formula & case & theory & remark & result \\
\hline
amorphous SiO2 with a surface OH density of 4.1 nm⁻² & C atom (in C7H11HfN; bonded to 3 H and N; one of 2 alike) of the adsorbed product of the step O-H* + O-Hf(C5H5)(NMe2)2* → (O)2Hf(C5H5)(NMe2)* + HNMe2 (earlier: HfCp(NMe2)3 binds at O-H and loses NMe2 as HNMe2), θ = 0.69 nm⁻² & PBEsol ΔSCF on r2SCAN+rVV10 geometries & not checked against measurements; one small patch, and a learned potential made the glass; the surface is metastable, as it has a lower form; the product may have lower forms & binding-energy shift of the C 1s photoelectron line from that of C with 3 H and one N as bonded neighbours in the gaseous HfCp(NMe2)3 precursor 0.45 eV \\
(110) surface of molybdenum with a 2×1 superstructure of oxygen in threefold hollows at half-monolayer coverage & C atom (bonded to 2 H and 2 C; one of 2 alike) of intact adsorbed BuOH, θ = 0.89 nm⁻² & r2SCAN ΔSCF on r2SCAN+rVV10 geometries & not checked against measurements; the hole is probably overscreened in this small cell & core-level C 1s binding-energy shift (relative to C bonded to 2 H and 2 C in gaseous BuOH, 1.52 and 1.52 Å from its heavy neighbours, after adding the adsorbate-free surface's work function) -0.19 eV; final-state (screening) part of the C 1s shift (relative to C bonded to 2 H and 2 C in gaseous BuOH, 1.52 and 1.52 Å from its heavy neighbours, after adding the adsorbate-free surface's work function) -1.45 eV \\